Computed values

Calculations on Ni in place of one Ti atom 1.3 Å below the Al-terminated Al3Ti(110) surface with rev-vdW-DF2 yield a height h of Ni above the top atoms of the bare surface of -1.53 Å, a shift of Ni from its lattice site of 0.28 Å, a shortest d(Ni–Al) of 2.43 Å, a Bader charge on Ni of -1.06 e and a maximal displacement magnitude among host atoms of 0.10 Å.